First-principles data

| formula | case | theory | remark | segregation energy at the most stable site, relative to an interstitial site in bulk Ru (negative = favorable segregation) [eV] |
|---|---|---|---|---|
| hcp Ru (11-23)[1-100] symmetric tilt grain boundary containing N | one solute atom per 0.83 nm² | DFT (r2SCAN) | this method missed its lab check | -1.55 |